When tetragonal IrNb₂Pt₅ (space group I4/mmm, #139) (uniaxial strain ε = -3% along [100]) is calculated with PET-OMat-S (machine-learned potential), the energy relative to the unstrained cell is 13.69 meV/atom and the uniaxial stress, positive in tension is -10.01 GPa. When monoclinic Pb₄SSe₂Te (space group Cm, #8) (uniaxial strain ε = -1% along [001]) is calculated with HISS+SOC, the energy relative to the unstrained cell is 0.376 meV/atom and the uniaxial stress, positive in tension is 0.341 GPa.